First-principles data

Task: estimate the RPBE result for the (10-10) surface plane of Ti3ZnN2 (P63/mmc) (slab: large).
Answer: adsorption energy of H by RPBE -0.833 eV

Q: What does DFT-r2SCAN give for the (21-30) surface plane of Ta5Si3B (P63/mcm)?
A: The work function is 4.57 eV.

Q: What does DFT-r2SCAN give for Ta2La2BaN6 (I4/mmm)?
A: The volume is 16.1 Å³/atom.

Q: What does DFT-r2SCAN give for Ga3O3N (Ima2)?
A: The volume is 10.3 Å³/atom.

When BeO (bromellite, P63mc) is measured, the formation enthalpy is -145.7 kcal/mol, or -3.159 eV/atom.
Q: What does DFT-r2SCAN give for zinc blende BeO?
A: The formation energy is -2.96 eV/atom.

Q: What does DFT-r2SCAN give for Cu2MgLa (P63/mmc)?
A: The volume is 20.8 Å³/atom.

Task: estimate the r2SCANh result for BiRb3Se3 (P213).
Answer: formation energy -1.14 eV/atom

Q: What does r2SCANh give for LiGeSbTe3 (P3m1)?
A: The volume is 28.1 Å³/atom.